Calculated properties

Within PBE+D3(BJ), HfSnP2I2 [Pm] is found to have a smallest first-neighbour distance of phosphorus of 2.547 angstrom and a longest P–neighbour distance in the first coordination sphere of 2.626 angstrom.
ω-Nb [P6/mmm] was studied in PBE (remark: doubtful: the average over energy may be far from the value at the Fermi level itself, and can even change the other way), where its density of states N(E) averaged over approximately E_F ± 0.2 eV equals 0.993 states/eV per atom.
ZrSi [Fm-3m] (on the lattice of ZrAs) was studied in LDA+SOC, where its density of states N(E) averaged over approximately E_F ± 0.2 eV equals 0.256 states/eV per atom and its avg. Fermi velocity v_F equals 3.976 10⁵ m/s.
InGa2AlSe4 [P3m1, No. 156] (-2% biaxial strain in the (0001) plane) was studied in HSE06@PBE, where its calculated direct band gap equals 2.050 eV.